DFT results

Within rev-vdW-DF2//r2SCAN+rVV10, the reaction Mg* + 2 Cl* + 2 CH3CN(g) → Mg vacancy + MgCl2(CH3CN)2(g) at a top Mg atom (originally bonded to 5 Cl) on MgCl<sub>2</sub>(10-14) facet (A = 1.56 nm² per surface cell) (remark: not checked against measurements) is found to have an overall reaction energy per removed atom of 1.28 eV. Within HSE06-D3(BJ)//r2SCAN+rVV10, the etch reaction AlF3(s) + 3 HI(g) → AlI3(g) + 3 HF(g) of bulk AlF<sub>3</sub> crystal in R-3c (remark: only r2SCAN+rVV10 has a lab check's verdict) is found to have an overall reaction energy per removed atom of 3.70 eV. Within ωB97M-V//r2SCAN+rVV10, the reaction Ti* + 4 Hhfac(g) → Ti vacancy holding 4 H + Ti(hfac)4(g) at a top Ti atom (originally bonded to 5 O) on bare anatase TiO2(101) (1.55 nm² cell) (remark: r2SCAN+rVV10 missed its lab check on which materials etch) is found to have an overall reaction energy per removed atom of -1.40 eV. Within ωB97M-V//r2SCAN+rVV10, the reaction Mn* + 2 Cl* + Hhfac(g) → Mn vacancy + MnCl(hfac)(g) + HCl(g) at a top Mn atom (originally bonded to 5 Cl) on MnCl<sub>2</sub>(10-14) facet (A = 1.58 nm² per surface cell) (remark: r2SCAN+rVV10 missed its lab check on which materials etch) is found to have an overall reaction energy per removed atom of 2.85 eV. The etch reaction HfF4(s) + Hacac(g) → HfF3(acac)(g) + HF(g) of bulk HfF<sub>4</sub> crystal in C2/c was studied in HSE06-D3(BJ)//r2SCAN+rVV10 (remark: only r2SCAN+rVV10 has a lab check's verdict), where its overall reaction energy per removed atom equals 2.09 eV. The reaction Ga* + 3 HCl(g) + 2 pyridine(g) → Ga vacancy holding 3 H + GaCl3(py)2(g) (py = pyridine) at a top Ga atom (originally bonded to 3 O) on pristine β-Ga<sub>2</sub>O<sub>3</sub>(010) (A = 1.37 nm² per surface cell) was studied in RPBE//r2SCAN+rVV10 (remark: not checked against measurements; the surface is metastable, as it has a lower form), where its overall reaction energy per removed atom equals -5.03 eV. Within r2SCAN+rVV10, the etch reaction ZrF4(s) + 2 PMe3(g) → ZrF4(PMe3)2(g) of bulk ZrF4 in C2/c is found to have an overall reaction energy per removed atom of 0.93 eV. The reaction Al* + 3 F* + HBr(g) → Al vacancy + AlF2Br(g) + HF(g) at a top Al atom (originally bonded to 2 O and 2 F) on amorphous-phase Al<sub>2</sub>O<sub>3</sub>, θ(F) = 7.2 nm⁻² (A = 1.11 nm² per surface cell) was studied in rev-vdW-DF2//r2SCAN+rVV10 (remark: r2SCAN+rVV10 missed its lab check on which materials etch; one patch of a glass that a learned potential made; the surface is metastable, as it has a lower form), where its overall reaction energy per removed atom equals 3.01 eV. Within RPBE//r2SCAN+rVV10, the reaction Ir* + 2 HCl(g) + 2 PMe3(g) → IrCl2(PMe3)2(g) + H2(g) at the added Ir atom (originally bonded to 3 Ir) on Ir(111) with an adatom (A = 1.59 nm² per surface cell) (remark: not checked against measurements; its electronic state is in doubt) is found to have an overall reaction energy per removed atom of -2.51 eV. Within ωB97M-V//r2SCAN+rVV10, the reaction Zr* + 4 F* + 4 Hacac(g) → Zr vacancy + Zr(acac)4(g) + 4 HF(g) at a top Zr atom (originally bonded to 6 F) on (-111) surface of β-ZrF<sub>4</sub> (A = 1.80 nm² per surface cell) (remark: r2SCAN+rVV10 missed its lab check on which materials etch) is found to have an overall reaction energy per removed atom of 2.47 eV. Within rev-vdW-DF2//r2SCAN+rVV10, the reaction Ga* + 3 F* + 2 HI(g) → Ga vacancy + GaFI2(g) + 2 HF(g) at a top Ga atom (originally bonded to 5 F) on fivefold site of GaF<sub>3</sub>(01-12) (A = 2.01 nm² per surface cell) (remark: r2SCAN+rVV10 missed its lab check on which materials etch) is found to have an overall reaction energy per removed atom of 2.54 eV. Within r2SCAN+rVV10, the reaction Co* + 2 Cl* + 2 HCOOH(g) → Co vacancy + Co(HCOO)2(g) + 2 HCl(g) at a top Co atom (originally bonded to 5 Cl) on CoCl<sub>2</sub>(10-14) facet (A = 1.49 nm² per surface cell) (remark: this method missed its lab check on which materials etch) is found to have an overall reaction energy per removed atom of 3.21 eV.